{"compound": "clean (111) surface of aluminum", "system": "band of the skeletal bend at CH bonded to two C (mixed with the skeletal bend at CH bonded to Al and two C; the lower in wavenumber of 2 such; one mode per cell) at the reacting site after the step RuCp2 → Ru(C5H5)* + C5H5*, cell covering 1.1 square nanometres", "method": "rev-vdW-DF2", "remark": "such values missed their lab check in r2SCAN+rVV10; the product may have lower forms", "harmonic wavenumber [cm-1]": 573}
{"compound": "a-InGaZnO4 (6.9 OH/nm²)", "system": "band of the Si-H stretch of SiH3 bonded to O (the 2nd highest in wavenumber of 3 such; one mode per cell) at the reacting site after the step O-H* + SiH3(NiPr2) → O-SiH3* + HNiPr2, cell covering 1.2 square nanometres", "method": "DFT-PBEsol", "remark": "such values missed their lab check in r2SCAN+rVV10; one small patch, and a learned potential made the glass; the product may have lower forms", "harmonic wavenumber [cm-1]": 2115}
{"compound": "clean Si0.5Ge0.5(001)-2×1 slab", "system": "band of the Si-H stretch of SiH2 bonded to C and Si (2 modes per cell) at the reacting site after the step SiH3CH3(g) → SiH2CH3* + H* (at the two atoms of one dimer (bare Si and bare Si)), cell covering 2.5 square nanometres", "method": "rev-vdW-DF2", "remark": "the product may have lower forms", "intensity-weighted centroid of the harmonic frequencies [cm-1]": 2110}
{"compound": "(101) surface of α-cristobalite SiO2 with 4.9 Q³ silanols/nm²", "system": "band of the bend of OH bonded to Si (mixed with the Si-O stretch of OH bonded to Si; the lower in wavenumber of 2 such; one mode per cell) at the reacting site before the step Hf-O-H* + AlMe3 → Hf-O-AlMe2* + CH4 (earlier: HfCl4 binds at O-H and loses Cl as HCl, then H2O replaces the grafted group's Cl with OH, releasing HCl (three times)), cell covering 1.6 square nanometres", "method": "DFT-PBEsol", "remark": "such values missed their lab check in r2SCAN+rVV10", "harmonic wavenumber [cm-1]": 991}
{"compound": "hydroxylated m-HfO2(-111) (2.3 terminal OH and 2.3 μ-OH per nm²)", "system": "band of the antisymmetric deformation of CH3 bonded to Al and Hf (the lower in wavenumber of 2 such; one mode per cell) at the reacting site after the step O-H* + AlMe3 → O-AlMe2* + CH4, cell covering 1.3 square nanometres", "method": "DFT-PBEsol", "remark": "such values missed their lab check in r2SCAN+rVV10; the product may have lower forms", "harmonic wavenumber [cm-1]": 1329}
{"compound": "(0001)-oriented β-Si3N4 with 6.0 OH and 6.0 NH surface species per nm²", "system": "band of the antisymmetric Si-O stretch of O bonded to two Si (one mode per cell) at the reacting site after the step O-H* + SiMe3(NMe2) → O-SiMe3* + HNMe2, cell covering 1.5 square nanometres", "method": "DFT-PBEsol", "remark": "such values missed their lab check in r2SCAN+rVV10; the product may have lower forms", "harmonic wavenumber [cm-1]": 1005}
{"compound": "bare GaN(10-10)", "system": "band of the antisymmetric Ga-N stretch of N bonded to three Ga and Mo (the 3rd highest in wavenumber of 3 such; one mode per cell) at the reacting site after the step MoO2Cl2 → MoO2Cl* + Cl*, 1.0 nm² cell", "method": "DFT-PBEsol", "remark": "the product may have lower forms", "harmonic wavenumber [cm-1]": 478}
{"compound": "argutite (GeO2)", "system": "aluminum replacing germanium complexed with nitrogen replacing oxygen (Al_Ge–N_O), charge +4, C1 symmetry, local vibrational mode: the 3rd highest of 4 found about its light atoms, mainly a stretch of O-Al", "method": "RPBE at r2SCAN's lattice", "remark": "its lab check passed, but had no case like this; the defect has a further local mode, which wasn't calculated; further local modes may be missing", "harmonic wavenumber [cm-1]": 931}